Computed values

According to DFT (r2SCAN), a neutral Fe vacancy (14-fold site) in Fe6BSi2 (P31m) (27-atom cell) has a largest atomic shift in the host crystal of 0.098 angstrom.
At the DFT-PBEsol level, La₂Pd₄NiSb₃ (P4̄m2) shows a mean density of states in a window of roughly ±0.4 eV centred on EF of 0.763 states/eV per atom.
According to hybrid DFT (HSE06), the MgSn₅ (101̄0) surface (P6̄2m) (4.9 Å film) (remark: doubtful) has a mean density of states in a window of roughly ±0.2 eV centred on EF of 0.661 states/eV per atom.
At the DFT-PBEsol level, the Ba₂Ga₃Si (112̄0) surface (P6̄m2) (8.6 Å film) shows a mean density of states in a window of roughly ±0.2 eV centred on EF of 0.611 states/eV per atom.
According to SevenNet-0 (machine-learned potential), the point defect Te_Se in Y₃Se₂ (P3̄m1) (1 in 14) has a ΔE_sub of 0.90 eV.
At the hybrid DFT (HSE06) level, the (101) surface of Li6S2Se (I4/mmm) (7.9 Å film) shows a calculated minimum direct energy gap of 4.274 eV.
At the DFT (r2SCAN) level, the Fe₃Co₂Ni₂ (112̄0) surface (R3m) (6.2 Å film) shows an E_vac − EF of 4.04 eV.
According to MEAM (force field), Mn₃Fe₄ (I4/mmm) has an elastic tensor component C44 of 100.1 GPa, a Voigt-Reuss-Hill Poisson ratio ν_VRH of 0.302, a longitudinal sound velocity vl (polycrystalline) of 5.620 km/s, a polycrystalline shear wave velocity of 2.994 km/s and a ΘD (elastic) of 435.1 K.